Calculated properties

compound & symmetry & method & density of electronic states g(E) within roughly 0.4 eV on either side of the Fermi level [states/eV per atom] \\
\hline
monoclinic Sc$_4$BBrCl$_4$ & C2/m & PBEsol & 0.385 \\
cubic La$_4$Sn$_3$ & I$\bar{4}$3d & optB88-vdW & 0.687 \\